Simulation summary

Al on Si's site near the interface of SiO2 on Si(001) (model 3), interface 2, depth 1.6 Å into a-SiO₂, 4 oxygen neighbors / HISS (remark: one site in one model; shallow levels aren't counted) / stable charge across the gap of Si: -1 e
near-interfacial oxygen vacancy in the HfSiO₄/Si(001) system, 4.4 Å into amorphous HfSiO₄ from interface 2 = lower (001) Si face against HfSiO₄, 1 Hf + 2 Si coordinated site / HSE06 hybrid DFT (remark: one site in one model; shallow levels aren't counted; includes a wider rearrangement of the stack) / stable charge across the gap of Si: 0.00 e